DFT results

## Nb2Pt9Au (space group No. 123)
MVS results
density of states within about 0.4 eV of the Fermi level: 0.449 states/eV per atom

## LiTi3O6 (space group No. 146), neutral Li vacancy (VLi), 40-atom supercell
DFT (r2SCAN) results
density of states within about 0.4 eV of the Fermi level: 0.336 states/eV per atom
spin polarisation near the Fermi level: 39.99 %
net spin moment of the cell: 2.999 μB
largest spin moment on one atom: 0.289 μB

## BaMgAu (space group No. 187), La-on-Ba substitution (LaBa), 1 out of 8
vdW-DF3-opt2 results
remark: doubtful: it includes the strain energy of another functional's geometry
substitution energy: 0.2 eV

## TiNi9Sb2 (space group No. 123), neutral Ni vacancy (VNi) (site 2 of 4), 48-atom supercell, referenced to the pure elements
MACE-MPA-0 (machine-learned potential) results
formation energy: 0.5 eV

## PdNi4Cu4 (space group No. 139), (001) face, thickness t = 3.5 Å
HSEsol results
remark: doubtful: it includes the strain energy of another functional's geometry
surface energy: 1.6 J/m²

## Ge2SbSe3 (space group No. 11)
r2SCAN+rVV10 results
volume: 26 Å³ per atom

## NaIrS2 (space group No. 164), (10-10) face, thickness t = 6.3 Å
hybrid DFT (HSE06) results
mean distance to the nearest neighbour: 2.426 Å
distance between the film's outermost nuclei: 4.944 Å
shortest distance between two atoms: 2.296 Å

## CsCaHF2 (space group No. 123)
DFT (r2SCAN) results
elastic constant C44: 23.02 GPa
Poisson's ratio (Hill average): 0.234
longitudinal speed of sound in a polycrystal: 4.584 km/s
transverse speed of sound in a polycrystal: 2.703 km/s
elastic Debye temperature: 336.2 K

## Hf8C2N3 (space group No. 12), neutral C vacancy (VC), 26-atom supercell, referenced to the pure elements
r2SCAN+SOC results
remark: doubtful: it includes the strain energy of another functional's geometry
formation energy: 1.9 eV

## HfNb2Se6, sheet
DFT (r2SCAN) results
lattice constant a: 3.599 Å
lattice constant b: 18.76 Å
height between the outermost atoms: 3.340 Å

## Ra2GeO4 (space group I4/mmm), (001) surface, 13.3 Å film
DFT (r2SCAN) results
electron affinity: 0.6 eV

## PdAu2In6 (space group No. 71), (001) face, thickness t = 6.9 Å
SG4 results
density of states within about 0.2 eV of the Fermi level: 0.474 states/eV per atom

## CuHgInTe3 (space group No. 8), (010) face, thickness t = 11.1 Å
DFT (r2SCAN) results
surface energy: 0.3 J/m²

## Nb6Mo5Al (space group No. 71)
PET-MAD-S 1.6 (machine-learned potential) results
shear modulus (Hill average): 73.55 GPa
Young's modulus (Hill average): 190.7 GPa
Poisson's ratio (Hill average): 0.296
longitudinal speed of sound in a polycrystal: 5.391 km/s
transverse speed of sound in a polycrystal: 2.900 km/s
elastic Debye temperature: 376.1 K

## InAl3N2P2 (space group No. 156), (11-20) face, thickness t = 8.8 Å
HSEsol results
calculated smallest direct gap: 1.122 eV

## NbIr4Al5 (space group No. 123), (110) face, thickness t = 8.4 Å
rev-vdW-DF2 results
density of states within about 0.2 eV of the Fermi level: 0.438 states/eV per atom

## TiNb4Ge3 (space group No. 140), (101) face, thickness t = 11.2 Å
DFT (r2SCAN) results
density of states within about 0.2 eV of the Fermi level: 0.625 states/eV per atom

## Pd2AuSn4 (space group No. 166)
optB86b-vdW results
density of states within about 0.2 eV of the Fermi level: 0.348 states/eV per atom

## PdPtNi2GeTi (space group No. 99)
TPSS results
remark: doubtful: the average over energy may be far from the value at the Fermi level itself, and can even change the other way
density of states within about 0.4 eV of the Fermi level: 0.501 states/eV per atom

## Cs2K4IBr5 (space group No. 65)
AM05 results
remark: doubtful: it includes the strain energy of another functional's geometry
energy of mixing from CsK2Br3 and CsK2I3 in the I4/mmm structure: 15.31 meV/atom

## Zr3SiO (space group No. 63), (100) face, thickness t = 7.0 Å
HSE12s results
density of states within about 0.2 eV of the Fermi level: 0.556 states/eV per atom

## ZnWN2 (space group No. 194)
DFT (PBEsol) results
bulk modulus: 286 GPa

## La5AgIn4 (space group No. 123), (110) face, thickness t = 5.2 Å
BEEF-vdW results
density of states within about 0.2 eV of the Fermi level: 1.210 states/eV per atom

## SrAgBi (space group No. 62), (010) face, thickness t = 9.9 Å
TASK results
calculated band gap: 0.5 eV

## TiNiZnIn (space group No. 216), (110) face, thickness t = 8.7 Å
DFT (r2SCAN) results
density of states within about 0.2 eV of the Fermi level: 0.432 states/eV per atom

## Zn5Se4Te (space group No. 8), Fe-on-Zn substitution (FeZn) (next to 3 Se and 1 Te), 1 out of 15
HISS results
calculated widest gap near the Fermi level: 2.331 eV
calculated gap between filled and empty levels: 2.331 eV
net spin moment of the cell: 4 μB
largest spin moment on one atom: 3.639 μB

## Y2Zr2BiSb (space group Cmcm)
DFT (PBEsol) results
calculated band gap: 0.0 eV

## RbLiH2Br2Cl2 (space group C2)
DFT (PBEsol) results
bulk modulus: 12 GPa

## NbIr3AlSi (space group I4/mmm)
MACE-MPA-0 (machine-learned potential) results
shear modulus (Hill average): 116.1 GPa
Young's modulus (Hill average): 305.8 GPa
highest zone-centre vibration of the computed cell: 400.8 cm⁻¹
energy of mixing from NbIr3Al2 and NbIr3Si2 in the P4/mmm structure: -8.168 meV/atom
Poisson's ratio (Hill average): 0.317
longitudinal speed of sound in a polycrystal: 5.535 km/s

## SrAuBi (space group No. 216)
DFT (r2SCAN) results
density of states within about 0.2 eV of the Fermi level: 0.099 states/eV per atom

## half-Heusler TaIrGe
SG4 results
mean electron effective mass: 0.27 electron masses

## InBiSe2 (space group No. 166)
DFT (PBEsol) results
formation energy: -0.4 eV per atom